bismuth telluride, nanosheet
functional: DFT-HSE06
E_vac − E_VBM: 5.7 eV

HfS4Sn in #65
functional: DFT-PBE
density of states within about 0.2 eV of the Fermi energy: 0.077 states/eV per atom

CrMo4N6Nb in #156
functional: DFT-PBEsol
magnetic moment: 0.0 μ_B/atom

CaCdZn10 in #191, +3.6% strain applied along the [11-20] axis
functional: DFT-PBE
remark: doubtful
strain energy per atom: 0.389 meV/atom

AlO6ScY2 in #148
functional: HSE03
calculated electronic band gap: 5.9 eV

Li2TaNbO6 in R3
functional: SevenNet-0 (machine-learned potential)
ΔE_f: -2.6 eV/atom

Hf7N8Nb in #12
functional: DFT-PBEsol
density of states within about 0.4 eV of the Fermi energy: 0.320 states/eV per atom

B2 NiMn in Pm-3m, +1% biaxial strain in the (001) plane
functional: DFT-PBE
density of states within about 0.2 eV of the Fermi energy: 0.727 states/eV per atom
avg. Fermi velocity v_F: 3.680 10⁵ m/s
DOS spin polarization near E_F: -56.25 %
largest single-site spin moment (m_max): 3.556 Bohr magnetons
strain energy per atom: 0.753 meV/atom
average in-plane stress (σ_xx + σ_yy)/2 (tensile > 0): 0.846 GPa

Cu2PdSn in #225
functional: rSCAN
remark: doubtful: it includes the strain energy of another functional's geometry
ΔE_f: -0.1 eV/atom

AuCu3In4 in P3m1
functional: MACE-MPA-0 (machine-learned potential)
remark: without LO-TO splitting
highest-frequency Γ mode without LO–TO splitting: 192 cm-1

N6Nb5Ta in #156
functional: MACE-MPA-0 (machine-learned potential)
bulk modulus B_0: 222 GPa

S4TaW in #187
functional: optB88-vdW
calculated electronic band gap: 0.0 eV